Crystal & Space group & System & Method & Remark & Result \\
\hline
oxygen interstitial near the interface between monoclinic HfO$_2$(001) and amorphous SiO$_2$ & - & 5.1 Å into the monoclinic HfO2 from interface 2, bonded to 3 Hf + 1 O at charge +2, bonded to 3 Hf at charge -2 & DFT (r2SCAN) & one site in one model; the defect moves or rebonds away from this site; not converged with the cell's size; the same calculation in HSE06 missed its lab check & transition level above valence band of monoclinic HfO2 (+2/0) 0.23 eV \\
bare Ru(0001) & - & I atom (bonded to Ti, and to 3 Ru of the surface; one of 2 alike) of intact adsorbed TiI4, coverage 0.99 per nm² & RPBE ΔSCF on r²SCAN+rVV10 geometries & not checked against measurements; partly dissociated, with a bond stretched by over 18%; at best metastable, as a reacted form is lower & core-level I 3d5/2 binding-energy shift (relative to I bonded to Ti in gaseous titanium tetraiodide, after adding the adsorbate-free surface's work function) -1.06 eV \\
In-Ga-Zn oxide (amorphous, 3:2:1 metal atomic ratio) & - & O atom (bonded to 3 Ga; 2.48 Å from the defect) at interstitial H (charge -1; as a hydroxyl; nearest metals Ga at 2.3 Å, Ga at 2.6 Å, Zn at 2.6 Å, Ga at 2.7 Å and In at 2.9 Å) & HSE06 on r²SCAN geometries & such values missed their lab check; a learned potential made the glass; it may ionize in a larger cell; metals trap two of the electrons, and in HSE06 such forms are almost never as stable as charge +1 & quadrupole coupling C_Q of ¹⁷O 5.67 MHz \\
Si dangling bond (backed by one Ge, one O and one Si) with Sb in place of the Si near the interface of HfO2/SiO2 on Si0.5Ge0.5(001) strained to Si & - & d = 0.6 Å into Si$_{0.5}$Ge$_{0.5}$, measured from interface 1 (SiO$_2$ on the upper (001) face of Si$_{0.5}$Ge$_{0.5}$) & TASK & one site in one model; one charge is only metastable; the same calculation in HSE06 missed its lab check & transition level above valence band of Si0.5Ge0.5 (0/-2) 0.82 eV; transition level above valence band of Si0.5Ge0.5 (-1/-2) 0.94 eV \\
MoSe$_2$ (2H polytype, P63/mmc) containing 6.7×10²⁰ I atoms per cm³ on 2.08% of its Se lattice sites & - & bulk layered host at its undoped r2SCAN+rVV10 lattice constants, regularly spaced neutral dopants, without spin-orbit effects & r²SCAN on r²SCAN+rVV10 geometries & not checked against measurements & computed band gap of the undoped host 0.998 eV \\
cristobalite-like GeSe2 & I-42d & Pb on Ge's site & r²SCAN+rVV10 & - & Bader charge of the Pb atom (defect charge 0) 0.95 e; Bader charge of the Pb atom (defect charge -2) 0.84 e \\
α-Al$_2$O$_3$ & - & H$_{\mathrm{i}}$–Ca$_{\mathrm{Al}}$, charge +2, spin 1, about C1 symmetry, nucleus: O with 4 Al at 1.87 to 2.19 Å and 1 O at 2.15 Å, with the most spin & r²SCAN on HSE06 geometries & - & quadrupole coupling eQVzz/h of ¹⁷O -8.03 MHz; net spin on the atom (in its Voronoi cell) 0.479 electrons \\
bare NiAl(110) & - & ordered monolayer of the carboxylic acid C11H5F17O2 (R-COOH → RCOO* + ½ H2, R = 1H,1H,2H,2H-perfluorodecyl), 2.89 molecules per nm², 1 per cell & rev-vdW-DF2 & not checked against measurements & reaction energy per molecule (from the uncoated surface and the gas, negative if favourable) -2.16 eV; reaction energy per area (from the uncoated surface and the gas, negative if favourable) -6.2 eV/nm²; work function of the uncoated surface 4.92 eV \\
bare β-Ga$_2$O$_3$ (010) surface & - & surface Ga atom (bonded to 3 O, and to Cl of the adsorbate; 0.1 Å above the adsorbate-free surface's top heavy atom; Ga-O 1.77 to 1.91 Å, Ga-adsorbate Cl 2.30 Å; one of 2 alike) beside reacted ZrCl4 (split into Cl3Zr (on Ga and O) and Cl (on Ga)), at a coverage of 0.73/nm² & HSE06 ΔSCF on r²SCAN+rVV10 geometries & its lab check passed, but had no case like this; the surface is metastable, as it has a lower form; other products may be lower & core-level Ga 2p3/2 binding-energy shift (relative to the substrate's own line) 0.10 eV \\
prereactive complex in the gas-phase abstraction reaction of YCl$_3$ with SiCl$_3$ forming YCl$_2$ and SiCl$_4$ & - & multiplicity = 2 & ωB97X-D3(BJ) & - & Y-Cl distance (bond that the reaction breaks) 2.56 Å; Y-Cl Mayer bond order (bond that the reaction breaks) 0.66; Si-Cl distance (bond that the reaction forms) 2.58 Å; Si-Cl Mayer bond order (bond that the reaction forms) 0.45 \\
initially bare Cu(111), then modified (added F: 9.1 per nm²) & - & recoil ejection of Cu from the surface, kick along the outward normal to the Cu atom, which has 9 Cu-Cu and 2 Cu-F bonds to the surface and lies 1.33 Å below the highest atom, 0.66 nm² cell at 0 K, one trajectory after a recoil of 5.908 eV & r²SCAN molecular dynamics & may be off, as the trajectory didn't conserve energy well & magnetic moment within the Cu's atomic spheres (at 13.79 fs) 0.00 μB; magnetic moment within the Cu's atomic spheres (at 25.24 fs) 0.00 μB; magnetic moment within the Cu's atomic spheres (at 39.91 fs) 0.00 μB; magnetic moment within the Cu's atomic spheres (at 55.65 fs) 0.00 μB; magnetic moment within the Cu's atomic spheres (at 70.11 fs) 0.00 μB; magnetic moment within the Cu's atomic spheres (at 89.39 fs) 0.00 μB \\
amorphous In-Zn oxide (In:Zn = 5:1) & - & O atom (bonded to 3 In; 3.25 Å from the defect) at interstitial H (charge +1; as a hydroxyl; nearest metals In at 2.6 Å, In at 2.8 Å, In at 2.9 Å, In at 2.9 Å and In at 3.1 Å) & HSE06 on r²SCAN geometries & such values missed their lab check; a learned potential made the glass & quadrupole coupling C_Q of ¹⁷O 4.01 MHz \\
HfZrO$_4$ & Pc, monoclinic & point defect Sr$_{\mathrm{Hf}}$, N↑ − N↓ equivalent to 1 μB at q = +1 and 0 μB at q = 0 & DFT (r2SCAN) & the same atoms are lower as another defect; the host also self-traps holes; such energies were too low in their lab check & vertical photoionization energy (hole release from charge +1) 1.29 eV \\
RuAl & Pm$\bar{3}$m, cubic & random substitution of aluminum by titanium, Al-site fraction 24%, overall site fraction 11.8/100 & DFT-PBEsol & - & root-mean-square displacement of the atoms from their lattice sites 0.03 Å; largest principal strain against the perfect crystal at equal volume (in any cell, uncertain by up to 2 points) 0.1 % \\
transition state of the gas-phase ligand exchange Mo(N(CH3)2)4 + SiH2I2 → Mo(N(CH3)2)3I + SiH2IN(CH3)2 & - & reaction step 2 of 2 on the singlet potential energy surface & ωB97X-D3(BJ) & - & magnitude of the imaginary frequency 72 cm-1; total Hirshfeld charge on the first reactant's atoms 0.21 e \\
pristine (111) facet of Al & - & ordered monolayer of the carboxylic acid C12H24O3 (R-COOH → RCOO* + ½ H2, R = 11-hydroxyundecyl), 3.63 molecules/nm², 1 per cell & BEEF-vdW on rev-vdW-DF2 geometries & not checked against measurements; a thicker slab binds a little more weakly & reaction energy per molecule (from the uncoated surface and the gas, negative if favourable) -2.48 eV \\
4H-SiC & - & point defect Cr$_{\mathrm{i}}$, 4H, defect charge +1, N$_{unpaired}$ = 1, free carriers ignored, 1e20 cm^-3 defects & PBEsol (partly with r²SCAN force constants) + T-matrix and Boltzmann transport & the same calculation in r2SCAN missed its lab check on dopants that give free carriers; the defect's scattering is probably a little low; leaves out scattering by the defect's spin or reorientation & mean phonon-defect scattering rate from the force-constant change alone (2 THz) 0.041 ns⁻¹; mean phonon-defect scattering rate from the force-constant change alone (3 THz) 0.24 ns⁻¹; mean phonon-defect scattering rate from the force-constant change alone (4 THz) 0.84 ns⁻¹; mean phonon-defect scattering rate from the force-constant change alone (6 THz) 7.4 ns⁻¹; mean phonon-defect scattering rate from the force-constant change alone (8 THz) 84 ns⁻¹; mean phonon-defect scattering rate from the force-constant change alone (12 THz) 110 ns⁻¹ \\
amorphous GaZnO_x (Ga/Zn = 1/5) & - & O atom (bonded to 4 Zn; 3.98 Å from the defect) at interstitial H (charge -1; as a hydroxyl; nearest metals Zn at 2.4 Å, Zn at 2.5 Å, Zn at 2.5 Å, Zn at 2.8 Å and Zn at 3.1 Å) & HSE06 on r²SCAN geometries & such values missed their lab check; a learned potential made the glass; it may ionize in a larger cell; metals trap two of the electrons, and in HSE06 such forms are almost never as stable as charge +1 & quadrupole coupling C_Q of ¹⁷O 1.55 MHz \\
InGaZnO$_4$ & P2/m, monoclinic & V$_{\mathrm{In}}$–Si$_{\mathrm{Ga}}$, cations ordered, In site with 6 O at a mean 2.19 Å, net moment 1 μB at charge +1 and 2 μB at charge 0, taken in its metastable configuration at charge +1 and at charge 0 & DD-r²SCAN & the same atoms are lower as another defect; may be a broken-symmetry spin state; one charge is never the lowest (negative U) & transition level above valence band (+1/0) 0.53 eV; transition level below conduction band (+1/0) 3.55 eV \\
In-Ga-Zn oxide (amorphous, 5:1:3 metal atomic ratio) & - & In atom (bonded to 5 O and 1 H; to 5 O without the defect; 1.90 Å from the defect) at interstitial H (charge -1; as H on metal; nearest metals In at 1.8 Å, In at 1.9 Å, Zn at 2.7 Å, Zn at 3.4 Å and In at 3.4 Å) & DFT (r2SCAN) & such values missed their lab check, which had only other elements; a learned potential made the glass; usually not the lowest form at this charge; includes a lasting rearrangement of the glass & quadrupole coupling C_Q of ¹¹⁵In -195 MHz; field-gradient asymmetry η 0.38 \\
CdSe & P6$_3$mc, hexagonal & wurtzite, uniaxial tension along [0001], all other stress components relaxed & DFT (r2SCAN) & - & transverse strain (along [2-1-10], at 1% tensile strain) -0.3 %; transverse strain (along [2-1-10], at 2.5% tensile strain) -0.8 %; transverse strain (along [2-1-10], at 5% tensile strain) -1.5 %; transverse strain (along [2-1-10], at 7.5% tensile strain) -2.2 %; transverse strain (along [2-1-10], at 10% tensile strain) -2.7 %; transverse strain (along [2-1-10], at 12.5% tensile strain) -3.2 % \\
In-Ga-Zn oxide (amorphous, 2:3:1 metal atomic ratio) & - & In atom (bonded to 5 O; to 6 O without the defect; 2.43 Å from the defect) at an O vacancy holding one H (charge +1; as H on metal; the missing O was bonded to 1 In, 1 Ga and 2 Zn; nearest metals Zn at 1.9 Å, Zn at 2.0 Å, Ga at 2.1 Å, In at 2.4 Å and In at 3.3 Å) & DFT (r2SCAN) & such values missed their lab check, which had only other elements; a learned potential made the glass & quadrupole coupling C_Q of ¹¹⁵In -417 MHz; field-gradient asymmetry η 0.87 \\
baddeleyite (ZrO$_2$) & - & point defect As$_{\mathrm{O}}$, at the O site with 4 Zr neighbors (average distance 2.21 Å), spin moment 0 μB in the +5 charge state and 1 μB in the +4 charge state, with the +5 charge state in a metastable structure & HISS & it has rearranged away from the named sites; one charge is never the lowest (negative U); an unsure charge correction; this method missed its lab check & transition level above valence band (+5/+4) 2.29 eV; transition level below conduction band (+5/+4) 3.85 eV \\
initially bare Ag(111), after adsorbing 20.8 H per nm² & - & reaction H(g) → H(surface), 0.86 nm² cell & r²SCAN+rVV10 & this method missed its lab check; a rebuilt layer, which a real surface needn't reach & mean reaction energy (from zero up to this coverage) -2.05 eV \\